Simulation summary

O vacancy with added F near the amorphous HfO2/amorphous InGaZnO4 interface (1.1 Å into the a-HfO2 from interface 1) was studied in HSE06 (remark: one site in one model; a nearby site is lower; a lower state of another sort isn't counted; a lower structure may be missing; includes a wider rearrangement of the stack; not checked against measurements), where its binding energy of F relative to interstitial F at 5.5 Å into the amorphous HfO2, positive for bound, EF at the a-InGaZnO4 VBM equals 3.09 eV and its binding energy of F relative to interstitial F at 5.5 Å into the amorphous HfO2, positive for bound, EF at the a-InGaZnO4 midgap equals 3.09 eV.